First-principles data

At the MS-B86bl level, As substituting for S in UPS (space group P4/nmm) (1 in 8) shows a mean density of states in a window of roughly ±0.4 eV centred on EF of 1.484 states/eV per atom, a DOS spin polarization near EF of 70.64 %, a net spin magnetization integrated over the cell of 15.91 μ_B and a largest atomic spin magnetic moment of 2.005 μ_B.